We ran r2SCAN meta-GGA on a Ge dangling bond (backed by three Si) with added OH near the interface of SiO2 on relaxed Si0.75Ge0.25(001) (z = 0.6 Å into Si0.75Ge0.25, with z = 0 at interface 2) (remark: one site in one model; the site was built around H, so may be tight; a lower structure may be missing; the passivant doesn't stay bonded at the defect; the defect moves or rebonds away from this site; its rebonding leaves an atom further out short of a bond; its depth differs with its charge; not checked against measurements) and found that its E_bind (>0 = bound) relative to free OH•, charge -1 before and after is 2.42 eV. When the (Lu_{Hf}–Cu_{i}) defect complex in monoclinic hafnium oxide (charge +1, spin 1/2, about C1 symmetry, nucleus: Hf with 7 O at 2.05 to 2.20 Å and 1 Cu at 2.55 Å, 2.55 Å from the atom with the most spin) is calculated with HSE06 hybrid DFT, the Voronoi atomic spin population ρ is -0.005 electrons and the d contribution to the site's PAW-sphere spin magnetisation is -0.004 electrons. We ran r2SCAN meta-GGA on an O atom (bonded to 3 Ga; 3.18 Å from the defect) at an O vacancy (charge +2; the missing O was bonded to 3 Ga; nearest metals Ga at 2.1 Å, Ga at 2.4 Å, Ga at 3.0 Å, Ga at 3.1 Å and Ga at 3.6 Å) in amorphous In-Ga mixed oxide with a molar In-to-Ga ratio of 1:5 (remark: such values missed their lab check; a learned potential made the glass; includes a lasting rearrangement of the glass) and found that its NQCC C_Q for ¹⁷O is -3.50 MHz and its quadrupole asymmetry parameter η is 0.86. When the reaction PCl3(g) → PCl2* + Cl* (dissociative adsorption) at the two atoms of one dimer (bare Ge and bare Ge) on otherwise hydrogen-terminated Ge(001) 2x1 surface (slab model with a 2.56 nm² lateral cell) is calculated with HSE06-D3(BJ)//r2SCAN+rVV10 (remark: r2SCAN+rVV10 missed its lab check on barriers; a higher saddle may lie on the way), the ΔE‡ (from the adsorbed state) is 0.78 eV, the energy of the transition state above the separated reactants is -0.29 eV, the activation energy for the back reaction is 2.25 eV and the maximum uphill energy along the reaction pathway, from any state to any later one is 0.78 eV. We ran r2SCAN meta-GGA on a single interstitial Be atom in a-Ti47N33O20 (initially placed in the largest voids and relaxed, averaged over sites) (remark: this method missed its lab check; a learned potential made the glass; the glass settled further at some sites; single hops understate the barrier to diffusion) and found that its smallest single-jump activation barrier is 0.98 eV and its solution energy at the easiest hop's saddle against bulk Be is 0.78 eV. When Ti on B's site in BN (space group F-43m) (charge 0, spin 1/2, about D2d symmetry, nucleus: Ti with 4 N at 1.85 Å, part of the defect and with the most spin) is calculated with HSE06 hybrid DFT (remark: transition-metal guests' couplings missed their lab check; much of the isotropic part may be the PAW potential's error; the orbital term is left out, and may be large), the isotropic hyperfine parameter a for ⁴⁷Ti is 33.2 MHz. When the elementary step MoOCl4* → MoCl4* + O* on the Si termination of Mo3Si(110) at 17.7 nm⁻² Mo precoverage (slab area 1.35 × 10⁻¹⁴ cm² per cell) is calculated with optB88-vdW//rev-vdW-DF2 (remark: the same calculation in rev-vdW-DF2 missed its lab check on clean surfaces' barriers; an adsorbed state may be short-lived; it may split as it lands; the saddle has no imaginary mode on a rigid slab; a reactant or product has no intact minimum), the ETS − EIS, with the adsorbed reactant as initial state is 0.18 eV. We ran ωB97X-D3(BJ) on the transition state of the gas-phase protolysis MgCp2 + N2H4 → Mg(NH2NH)Cp + CpH (singlet-state reaction) and found that its breaking Mg–C bond length is 2.54 Å, its order of the breaking magnesium-carbon bond from Mayer analysis is 0.53, its breaking H–N bond length is 1.59 Å, its order of the breaking hydrogen-nitrogen bond from Mayer analysis is 0.24, its forming Mg–N bond length is 1.99 Å and its Mayer bond order of the forming Mg-N bond is 0.76. When the reaction Ta(Cp)* → Ta* + (Cp)* on Si-terminated TaSi2(10-12) precovered with 15.7 Si per nm² (1.53 nm² cell) is calculated with rev-vdW-DF2 (remark: this method puts whole depositions too far uphill; the surface itself rearranges; the layer rearranges into a lower form than its reference; an adsorbed state may be short-lived; the layer has a lower arrangement that the search missed; the layer is metastable), the ΔrE for separately adsorbed species is 1.19 eV. We ran r2SCAN+rVV10 on the etch step *IrF5 + *F → IrF6(g) (the Ir is an adatom, and takes F from the terrace) on Ir(111) bearing 8.8 terrace F per nm² (periodic surface cell, 1.02 nm² in area) (remark: a structure isn't fully relaxed; its electronic state is in doubt) and found that its ΔE_ZPE for the activation barrier is 0.00 eV. We ran PBEsol on r2SCAN geometries on vacancy-mediated platinum diffusion in NbB2 (niobium diboride) (space group P6/mmm) (occupying the Nb lattice site, associated with a missing Nb atom) (remark: not checked against measurements) and found that its binding energy of the solute–vacancy pair (positive values mean binding) is 0.47 eV. When Al on Si's site next to a vacancy of C in 4H-SiC (space group P63mc) (in its lowest form at each charge) is calculated with r2SCAN meta-GGA (remark: the spin is unsure; not checked against measurements), the lowest principal elastic dipole moment at charge -1 and EF = Ev (positive sign: defect expands the lattice) is -10.6 eV, the intermediate principal component of the defect elastic dipole in charge state -1, Fermi energy at the valence-band maximum, positive for a defect that expands the host is -4.1 eV and the largest principal value of the elastic dipole tensor in charge state -1 with the Fermi level at the VBM (positive for lattice expansion) is 18.8 eV.